Crystal & Symmetry & Functional & Remark & Bulk modulus [GPa] \\
\hline
RaSr2Cd6As6 & P-31m & PET-MAD-S 1.6 (machine-learned potential) & - & 47 \\
monoclinic Na2TiNi2S4 (sodium titanium nickel sulfide) & C2/m & DFT-PBEsol & - & 62 \\
monoclinic ZrPdGe (zirconium palladium germanide) & P21/m & PET-OMAD-S (machine-learned potential) & - & 148 \\
monoclinic Zn2SiF8 & C2/m & PET-MAD-S 1.6+D3(BJ) (machine-learned potential) & - & 82 \\
tetragonal Fe-Co-Pt compound Fe2CoPt3 & P4/mmm & DFT-PBEsol & - & 243 \\
monoclinic La2FeMoCu2Al10 & C2 & SevenNet-l3i5 (machine-learned potential) & - & 88 \\
La3ZnCd2Ga9 & F222 & MACE-MPA-0 (machine-learned potential) & - & 65 \\
monoclinic ScSbS3 & P21/m & r2SCAN+D3(BJ) & - & 37 \\
ScNbCo2Sb2 & Pmn21 & DFT-PBEsol & - & 147 \\
hexagonal La-Cu-Ga compound La2Cu3Ga6 & P-62m & PET-OMat-S (machine-learned potential) & - & 72 \\
orthorhombic ordered Na0.25Li0.75S & C222 & DFT-PBEsol & - & 27 \\
Y3Pd2Mg & P4/mmm & DFT-r2SCAN & - & 64 \\
hexagonal Ti-Cu-Al compound TiCuAl & P-6m2 & EAM (force field) & doubtful: it relaxed to a cell whose proportions differ from the given one's by over 8% & 57 \\
hexagonal Pd-Cu compound Pd3Cu & P63/mmc & EAM (force field) & - & 174 \\
Zn2ZrTi2SnO10 & Cm & SevenNet-0 (machine-learned potential) & - & 147 \\
monoclinic Pb6Se5 (lead selenide) & C2/m & DFT-PBEsol & - & 38 \\